Computed values

[r²SCAN molecular dynamics] initially bare Si(100), with buckled dimers (p(2×2)), after adding 13.5 F per nm², one impact of a neutral 25 eV Ar atom, incident along the normal, aimed at a point 0.1 Å from the highest Si atom, on a line that passes 1.30 Å from F 0.8 Å above the top and 1.50 Å from F 0.6 Å above the top, slab at 0 K (remark: not checked against measurements; one trajectory, not a mean): rotational and vibrational kinetic energy of the SiF2 ejected from the front (as it comes clear) = 0.66 eV